{"formula": "PbCd3Se3S", "sg": "Cm", "xc": "r2SCAN", "mean nearest-neighbour (NN) distance of sulfur for a coordination number of 3 [Å]": 2.637, "mean nearest-neighbour (NN) distance of selenium for a coordination number of 3 [Å]": 2.665}
{"formula": "HfZr3Fe4Cu2", "sg": "P1", "xc": "r2SCAN", "DOS within ~0.4 eV of E_F [states/eV per atom]": 1.000, "energy of mixing ΔE_mix (reference states: Zr2Fe2Cu and Hf2Fe2Cu, both in space group C2/c) [meV atom⁻¹]": 0.641}
{"formula": "ZrRhAs", "sg": "No. 216", "case": "neutral Rh_i center, 24-atom supercell, referenced to the pure elements", "xc": "PBEsol", "formation energy [eV]": 2.07}
{"formula": "MgCd3Zn2O6", "sg": "No. 146", "case": "neutral V_O center (site 4 of 4), cell size N_atoms = 24", "xc": "HSE03", "computed maximum gap around the Fermi energy [eV]": 1.408, "computed E_LUMO − E_HOMO [eV]": 1.408}